With optB88-vdW, we obtain for a (001)-oriented surface of monoclinic Cu2Co (P2/m) (18.5 Å thin film) a vacuum work function of 5.06 eV. With PBEsol, we obtain for germanium at the silicon position (GeSi) in monoclinic SnMgSi2O7 (C2) (1 of 6 replaced) a ΔE_sub of 3.41 eV. Calculations on a sheet of Ta2WMo2S10 (Cm) (1 layer) with HSE06+D3(BJ) (remark: doubtful: it includes the strain energy of another functional's geometry) yield a formation energy of -0.98 eV atom⁻¹. Calculations on a neutral vacancy on the strontium sublattice (VSr) (site 2 of 2) in trigonal Fe2HfSr3O9 (P-3m1) (supercell size: 45 atoms, reference: pure elements) with PBEsol yield an E_f of 6.97 eV. Calculations on a (110)-oriented surface of tetragonal WNbTa4 (P4/mmm) (4.6 Å thin film) with HSE06 (remark: doubtful) yield an average DOS within approximately ±0.2 eV of the Fermi level of 1.007 states/eV per atom. With SOGGA, we obtain for tetragonal PbZrO4 (I4_1/a) a m_h* (harmonic average over directions) of 2.515 m0. With HISS, we obtain for a (110) film of In2AuPd (approximately 12 Å thick, with Cu on the outermost In sites) (remark: doubtful) a vacuum work function of 4.68 eV. With r2SCAN, we obtain for a neutral Sb-on-Ga antisite (site 6 of 6) in Ga3AlN2Sb2 (P1) (32-atom cell, from the pure elements) an E_f of 2.04 eV. With r2SCAN, we obtain for neutral antisite silicon on the ruthenium sublattice (SiRu) in cubic RuTaLiSi (F-43m) (calculated in a cell of 32 atoms) a largest single-site spin moment (m_max) of 0.251 μB. Calculations on Ta2Mo3CrN6 (C2/m) with PET-OMat-S (machine-learned potential) yield a V/N of 10.1 Å3/atom. With r2SCAN, we obtain for selenium at the sulfur position (SeS) (next to 2 Ag and 2 As) in monoclinic Ag2AsS3 (Cm) (1 of 15 replaced) (remark: doubtful: the cells may differ in a second way, such as a distortion that only some of them made, so their differences needn't come from the stated change) a ΔE_sub of -0.06 eV. Calculations on a (10-10)-oriented surface of hexagonal In3Ir2Sc3 (P-62m) (6.4 Å thin film) with HISS yield a vacuum work function of 3.76 eV.